Compound & Space group & System & Functional & Remark & Site-projected net spin of p character (PAW sphere) [electrons] \\
\hline
HfO$_{2}$ & Pca2$_{1}$, no. 29 & Sc$_\text{Hf}$–N$_\text{O}$, charge +1, spin 1/2, on the O site with 3 Hf at a mean 2.10 Å, about C1 symmetry, nucleus: O with 4 Hf at 2.12 to 2.29 Å, 2.5 Å from the atom with the most spin & HSE06 & the electron may be partly the host's own & 0.013 \\
monoclinic ZrO$_{2}$ & - & La$_\text{Zr}$ defect, charge +2, spin 3/2, about C1 symmetry, nucleus: O with 3 Zr at 2.09 to 2.27 Å and 1 O at 2.31 Å, 8.04 Å from the atom with the most spin & HSE06 & a lower, rearranged state exists & 0.361 \\